Computed values

t-HfO2 (112) slab in vacuum (P42/nmc, 8 cation layers), hkl in the 3.6 × 3.6 × 5.2 Å cell setting, 1 HCl/36 Å² adsorbed on each face
functional: PBEsol on r2SCAN+rVV10 geometries
remark: not checked against measurements
bulk energy difference ΔE, parent phase minus monoclinic (P21/c) phase: 134.8 meV per cation

a free-standing (011) film of 8 cation layers cut from polar orthorhombic (Pca21) ZrO2, polar axis c, with 3 × (O added as a peroxide) on each face per 38 Å² cell
functional: r2SCAN on r2SCAN+rVV10 geometries
remark: not checked against measurements
bulk energy difference ΔE, parent phase minus monoclinic (P21/c) phase: 50.0 meV per cation
vacuum-level shift on going from the negatively to the positively polarised face: -0.82 eV

a free-standing (111) film of 5 cation layers cut from polar orthorhombic (Pca21) Hf0.5Zr0.5O2, polar axis c, Hf and Zr in alternate planes, 1×2 cell, with 1 × (F⁻ added on the positive face and O replaced by F on the negative face) per 91 Å² cell
functional: r2SCAN+rVV10
remark: not checked against measurements
bulk energy difference ΔE, parent phase minus monoclinic (P21/c) phase: 38.7 meV per cation
vacuum-level shift on going from the negatively to the positively polarised face: -0.58 eV
change in ionization potential relative to the bare film (from the bulk VBM, averaged over both surfaces): 0.15 eV